Calculated properties

[PBEsol on HSE06 geometries] HfO2 (space group Pca21), Si on Hf's site next to Ti on Hf's site, charge -3, spin 3/2, about C1 symmetry, nucleus: O with 1 Si at 1.70 Å and 2 Hf at 2.09 to 2.23 Å, 3.18 Å from the atom with the most spin (remark: a state with opposed spins is lower; the ground state is unsure; the electron may be partly the host's own): isotropic ¹⁷O hyperfine coupling a = -15.0 MHz, axial ¹⁷O hyperfine coupling b (A∥ = a + 2b) = -2.00 MHz, net spin on the atom (in its Voronoi cell) = 0.046 electrons
[r2SCAN] a-InGaO (In:Ga = 2:1), In atom (neighbours O at 2.08, 2.19, 2.22, 2.23, 2.25 and 2.61 Å; nearest metal Ga at 3.09 Å; 3.42 Å from the defect) at an O vacancy with one H 2.7 Å away (charge 0; as H on metal; the missing O was bonded to 2 In and 2 Ga; the metals nearest to the vacant site are In at 1.9 Å, Ga at 2.1 Å, In at 2.2 Å, Ga at 2.5 Å and Ga at 3.6 Å) (remark: a learned potential made the glass; this form is never the stable one in HSE06): net s spin on the atom (in its PAW sphere) = 0.002 electrons, net p spin on the atom (in its PAW sphere) = 0.002 electrons, net d spin on the atom (in its PAW sphere) = 0.000 electrons
[r2SCAN with semicore states] a-GaZnO (Ga:Zn = 2:1), O atom (bonded to 3 Ga at 1.86 to 1.92 Å), quenched sample no. 5, free of defects (remark: such values missed their lab check; a learned potential made the glass): quadrupole coupling C_Q of ¹⁷O = 5.29 MHz
[r2SCAN] glassy In2O3, O atom (bonded to 4 In; 3.65 Å from the defect) at an O vacancy (charge 0; the missing O was bonded to 3 In; nearest metals In at 1.9 Å, In at 2.0 Å, In at 2.3 Å, In at 2.5 Å and In at 3.4 Å) (remark: not checked against measurements; a learned potential made the glass; it may ionize in a larger cell; includes a lasting rearrangement of the glass; with the core hole its sign may differ): initial-state O 1s binding-energy shift (relative to its element's mean in the defect-free film) = 0.44 eV, initial-state O 1s binding-energy shift (relative to the same atom without the defect) = 0.20 eV
[RPBE] Nb adatom on Rh(100) (remark: the same calculation in r2SCAN+rVV10 missed its lab check on metal adatoms; the adatom is metastable, as it's lower once it enters or rearranges the surface): adsorption energy from the free atom (negative if bound) = -6.971 eV
[r2SCAN-D4/SMD//B3LYP-D4] the aqueous reaction NH2OH + Si(SiH3)4 → Si(ONH2)(SiH3)3 + SiH4, undissociated molecules at 1 mol/L in pure water, no explicit solvent (remark: checked against only a few measurements): Gibbs energy of reaction at 25 °C = -35.8 kJ/mol
[r2SCAN ΔSCF on r2SCAN+rVV10 geometries] bare C54-TiSi2(001), C atom (bonded to N and 3 C; C-N 1.49 Å, C-C 1.53 to 1.54 Å) of intact adsorbed W(NtBu)2(NMe2)2, coverage 0.64 per nm² (remark: not checked against measurements; the thin slab distorts; the surface is metastable, as it has a lower form; partly dissociated, with a bond stretched by over 18%; a bond of the surface opens): core-level C 1s binding-energy shift (relative to C bonded to N and 3 C in gaseous W(NtBu)2(NMe2)2, after adding the adsorbate-free surface's work function) = -1.63 eV, initial-state part of the C 1s shift (relative to C bonded to N and 3 C in gaseous W(NtBu)2(NMe2)2, after adding the adsorbate-free surface's work function) = 0.14 eV, final-state (screening) part of the C 1s shift (relative to C bonded to N and 3 C in gaseous W(NtBu)2(NMe2)2, after adding the adsorbate-free surface's work function) = -1.77 eV
[PBEsol on r2SCAN geometries] Ru2Al3 (space group I4/mmm), Au migration by the vacancy mechanism, starting from Au on Al's site and a vacancy of Al, whose lowest pair has Au moved to Ru's site (remark: the same calculation in r2SCAN missed its lab check; an upper bound): activation energy of diffusion at a fixed vacancy concentration = 0.78 eV
[ωB97M-V/SMD//B3LYP-D4] aqueous cleavage of the Si-O bond of Si(OH)3-OGe(OH)3 (a cluster model of SiGe's oxide) by F⁻ with NH4⁺, 3 additional explicit water molecules, 1 M preassociated etchant, associative pathway (remark: this method missed its lab check; the change with temperature is unreliable): Gibbs energy barrier at 80 °C (largest rise from the reactants or any minimum reached first) = 53.3 kJ/mol, log10 of the Eyring rate per bond in s⁻¹ (80 °C, 1 mol/L of preassociated etchant) = 5.0
[HSE06] 2H-aluminum nitride, Zr–Sc defect pair (Zr(Al)–Sc(Al)), charge 0, spin 1/2, about C1 symmetry, nucleus: Zr with 4 N at 2.04 to 2.12 Å, part of the defect and with the most spin: net spin on the atom (in its Voronoi cell) = 0.323 electrons, net s spin on the atom (in its PAW sphere) = 0.027 electrons, net p spin on the atom (in its PAW sphere) = 0.013 electrons, net d spin on the atom (in its PAW sphere) = 0.159 electrons, net f spin on the atom (in its PAW sphere) = 0.002 electrons
[PBEsol] Ge(100)-(2×1), with one SH and one H on each dimer, and every SH on the same side of the row, band of the S-H stretch of SH bonded to Ge (one mode per cell) at the reacting site before the step S-H* + HfCl4 → S-HfCl3* + HCl, 1.3 nm² cell (remark: not checked against measurements): infrared intensity (per cell, field normal to the surface) = 0.0 km/mol
[rev-vdW-DF2] α-cristobalite SiO2(101) with 4.9 single silanols per nm², band of the wag of NH2 bonded to Mo (one mode per cell) at the reacting site after the step O-MoOCl3* + NH3 → O-MoOCl2(NH2)* + HCl (earlier: MoOCl4 binds at O-H and loses Cl as HCl), 1.6 nm² cell (remark: not checked against measurements; the product may have lower forms): infrared intensity (per cell, field normal to the surface) = 0.1 km/mol
[rev-vdW-DF2] reaction SiH3CH3* → CH3* + SiH3* on Si-terminated MnP-type RhSi(011) (axes b < a < c) precovered with 20.2 Rh per nm², A = 1.58 nm² (remark: this method missed its lab check on clean surfaces' barriers; the path may rise further; only an estimate, as no saddle converged; further bonds break past the saddle): reverse activation barrier from the separately adsorbed products = 1.51 eV, energy of the transition state relative to the gas-phase reactant = -1.18 eV
[LAK on r2SCAN geometries] I-doped wurtzite CdS (P6₃mc) with 6.25% of the S sites replaced by I (1.2×10²¹ cm⁻³), periodically repeated neutral impurity, at the pure host's r2SCAN+rVV10 lattice constants, SOC not included (remark: the same calculation in HSE06 missed its lab check): computed change in the band gap (undoped host with as many electrons in jellium) = -0.003 eV, rise of the absorption edge (undoped host with as many electrons in jellium) = 1.518 eV, optical effective mass (undoped host with as many electrons in jellium) = 0.509 m_e, unscreened plasma energy (undoped host with as many electrons in jellium) = 1.84 eV
[r2SCAN] a-InZnO (In:Zn = 1:5), O atom (bonded to 3 In and 1 Zn; 2.84 Å from the defect) at an O vacancy (charge 0; the missing O was bonded to 2 In and 2 Zn; nearest metals Zn at 1.7 Å, In at 1.9 Å, In at 2.3 Å, Zn at 2.3 Å and Zn at 2.9 Å) (remark: not checked against measurements; a learned potential made the glass; it may ionize in a larger cell; with the core hole its sign may differ): initial-state O 1s binding-energy shift (relative to its element's mean in the defect-free film) = -0.04 eV, initial-state O 1s binding-energy shift (relative to the same atom without the defect) = 0.19 eV
[RPBE//rev-vdW-DF2] reaction Ru(CH2CHCH2)2(cod)* + O* → Ru(CH2CHCH2)2* + cyclo[CH(O)CH2CH2CHCHCH2CH2CH]* on Ru(0001) precovered with 7.5 O per nm², 1.59 nm² cell, cod: 1,5-cyclooctadiene (remark: only an estimate, as no saddle converged; the clean surface's cell may differ in width; the clean surface's value is doubtful): energy of the transition state less that on the clean surface, both relative to the gas = 3.03 eV